Calculated properties

| compound | case | functional | remark | Franck–Condon (vertical) transition level from charge -1 to -2, above Ev of a-In3GaZn2O8 [eV] | E_rel (q: -1 → -2, after the vertical transition) [eV] | Franck–Condon (vertical) transition level from charge -2 to -1, above Ev of a-In3GaZn2O8 [eV] | E_rel (q: -2 → -1, after the vertical transition) [eV] | mass-weighted distortion ΔQ (-1/-2) [amu^½ Å] |
|---|---|---|---|---|---|---|---|---|
| interstitial O near the a-Al2O3/a-In3GaZn2O8 interface | site 6.2 Å deep on the a-In3GaZn2O8 side of interface 2, coordination 1 In + 2 O for q = +2, 2 In + 1 Zn for q = -2 | DFT-HSE06 | one site in one model; a metastable level; the glass itself may hold the carrier; the defect moves or rebonds away from this site; not converged with the cell's size; its depth differs with its charge; this method missed its lab check; includes rebonding | 2.80 | 1.41 | 0.26 | 1.13 | 5.1 |